rhombohedral AlBN$_2$ (No. 160), under 6 GPa by DFT-PBEsol (remark: without LO-TO splitting) -> highest Γ-point phonon frequency 1044 cm-1
rhombohedral CNH$_6$F (No. 160) by r²SCAN+D3(BJ) (remark: without LO-TO splitting) -> highest Γ-point phonon frequency 3136 cm-1